First-principles data

With PET-OMat-S (machine-learned potential), we obtain for hexagonal InCu₂Pd₃ (P6̄m2, hexagonal) an E_form of 0.08 eV atom⁻¹.

Calculations on rhombohedral GaY₂Te (R3̄m, rhombohedral) with WC yield an E_form of -1.01 eV atom⁻¹.